Calculations on ScInS2 (R-3m) with r2SCAN+rVV10 yield a static dielectric constant κ of 55.1.
Calculations on orthorhombic perovskite YScO₃ with r2SCAN yield a static dielectric constant κ of 26.1. As measured, YScO3 (amorphous) has a static permittivity of 17 (film).
Calculations on BAsO₄ (P-43n) with r2SCAN yield a static dielectric constant κ of 4.6.
Calculations on Ra₂SrHf₃O₉ (Fmmm) with r2SCAN yield a static dielectric constant κ of 41.9.
With r2SCAN+rVV10, we obtain for Tl2CdSiTe4 (I-42m) a static dielectric constant κ of 24.3.
With r2SCAN+rVV10, we obtain for MgAlF₅ (C2/c) a static dielectric constant κ of 7.3.
Calculations on CsAuSe₂ (C2/c) with r2SCAN+rVV10 yield a static dielectric constant κ of 7.7.
With r2SCAN, we obtain for SrLu2Al2O7 (Ima2) a static dielectric constant κ of 9.7.
Calculations on RaSrHf2O6 (Cmcm) with PBEsol yield a static dielectric constant κ of 53.2.
Calculations on CaAs2O6 (P-31m) with r2SCAN yield a static dielectric constant κ of 9.7.
Calculations on CdInGaSe₄ (I-4) with r2SCAN+rVV10 yield a static dielectric constant κ of 10.2.
Calculations on Nd₄Ti₃O₁₂ (R-3) with PBEsol yield a static dielectric constant κ of 57.2.
With r2SCAN, we obtain for Li₂CaSiO₄ (I-42m) a static dielectric constant κ of 9.1.
Calculations on MgAl₂Se₂S₂ (R-3m) with r2SCAN+rVV10 yield a static dielectric constant κ of 7.9.
Calculations on Sr₂SnI₆ (R-3m) with r2SCAN+rVV10 yield a static dielectric constant κ of 17.0.
Calculations on RbCaTaO₄ (R-3) with r2SCAN yield a static dielectric constant κ of 6.3.
Calculations on orthorhombic perovskite SmScO₃ with r2SCAN yield a static dielectric constant κ of 23.8. In experiments on it, the static permittivity is 18 (perovskite, single crystal).
Calculations on Bi₂Te₅O₁₃ (P-1) with r2SCAN+rVV10 yield a static dielectric constant κ of 19.9.
With r2SCAN, we obtain for PbBiO₂Br (P4/mmm) a static dielectric constant κ of 28.9.
With HSE06, we obtain for matlockite (PbClF) a static dielectric constant κ of 78.5.
Calculations on BaY₂Si₃O₁₀ (P2₁/m) with r2SCAN yield a static dielectric constant κ of 10.0.
Calculations on rock-salt AgI with r2SCAN+rVV10 yield a static dielectric constant κ of 15.2. When AgI (sphalerite, F-43m) is measured, the static permittivity is 10.
Calculations on LuAgTe₂ (P-42₁m) with r2SCAN+rVV10 yield a static dielectric constant κ of 17.5.
With r2SCAN, we obtain for Be₃AlN₃ (R3m) a static dielectric constant κ of 14.3.
Calculations on Na2SnF6 (Fddd) with r2SCAN+rVV10 yield a static dielectric constant κ of 3.9.
With r2SCAN+rVV10, we obtain for NaScTe₂ (R-3m) a static dielectric constant κ of 16.2.
With r2SCAN+rVV10, we obtain for Sb₂S₃ (P2₁/m) a static dielectric constant κ of 82.2. Measurements on Sb2S3 (stibnite, Pnma) find a static permittivity of 15 (in the basal plane, 298 K, at 1 kHz).
With HSE06, we obtain for La₂Cu₂O₂SeS (P4mm) a static dielectric constant κ of 19.6.
Calculations on Er₃CuSiS₇ (P6₃) with r2SCAN yield a static dielectric constant κ of 15.1.
Calculations on Mg2P2Se6 (R-3) with r2SCAN+rVV10 yield a static dielectric constant κ of 8.7.
With r2SCAN, we obtain for Ba₂Ge₂TeO₉ (I222) a static dielectric constant κ of 11.8.
Calculations on LaCuOS (P4/nmm) with r2SCAN yield a static dielectric constant κ of 20.8.